With r2SCAN, we obtain for Co2Pd (space group P-62m) a magnetization M of 1.4 μB per atom.